Simulation summary

Q: What does HISS give for interstitial hydrogen in amorphous InGaZnO₄ quenched at 3 K/ps (168-atom model no. 1, EF = E_CBM, chemical potential from ½H₂) (remark: a learned potential made the glass; not checked against measurements; includes a lasting rearrangement of the glass)?
A: The formation energy of the charge -1 defect at its most stable site as an OH group with two electrons trapped alongside is 0.03 eV.